CdMnSn (P4/nmm) by HSE06 (remark: not the ground state) → formation enthalpy 0.0 eV per atom
Cr1 O8 Rb1 Se2 (P-3, No. 147), on the lattice of RbCrS2O8 by PBEsol → magnetic moment 0.3 μ_B/atom
Zr2TiV6Mn3 (Immm), -1% uniaxial strain along [001] by HSE06 → density of states within about 0.4 eV of the Fermi energy 0.658 states/eV per atom, energy difference ΔE with respect to the unstrained lattice 1.293 meV/atom, stress along the uniaxial loading direction (positive for tension) -2.950 GPa
Ge2Bi2Te5 (Cm), +0.8% biaxial strain in the (100) plane by MACE-MPA-0 (machine-learned potential) → mean atomic volume 34 Å³ per atom
Mo1 Ta1 Ti2 (P4/mmm, No. 123) by r2SCAN → mean atomic volume 17 Å³ per atom
C8H6Te2 (P2_1/c, No. 14), at 0.5 GPa by HSE06+D3 → a-axis length 9.598 Å, b-axis length 5.856 Å, c lattice constant 8.123 Å, ρ 2.783 g/cm³, mean nearest-neighbour (NN) spacing 1.239 Å, d_min(H–first shell) 1.080 Å
IrRu5 (Cmmm), at 9 GPa by PBEsol → mean atomic volume 13 Å³ per atom
magnesium indium selenide (P-42m, No. 111) by PET-OMat-S (machine-learned potential) → elastic stiffness c44 19.08 GPa, ν (Hill average) 0.283, polycrystalline longitudinal sound velocity 3.243 km s⁻¹, polycrystalline shear wave velocity 1.782 km s⁻¹, θ_D from elastic constants 191.2 K